Simulation summary

Task: estimate the r2SCAN+rVV10 result for BaInO2Cl (P4mm).
Answer: net moment 0.00 μB per atom

Task: estimate the r2SCAN+U result for CuMn2F6 (No. 3).
Answer: net moment 0.44 μB per atom

Task: estimate the r2SCAN meta-GGA result for K2Mn3S4 (Ibam).
Answer: net moment 1.67 μB per atom

Task: estimate the r2SCAN meta-GGA result for K7Au2O3I3 (Amm2).
Answer: net moment 0.00 μB per atom

Q: What does r2SCAN meta-GGA give for LuW4N (No. 139)?
A: The net moment is 0.00 μB per atom.

Q: What does r2SCAN meta-GGA give for Ir3Si (No. 62)?
A: The net moment is 0.00 μB per atom.

Task: estimate the DFT (PBE) result for K2ZrSe3 (No. 15).
Answer: net moment 0.00 μB per atom

Task: estimate the r2SCAN meta-GGA result for Cs2Cu3V2Se8 (No. 5).
Answer: net moment 0.00 μB per atom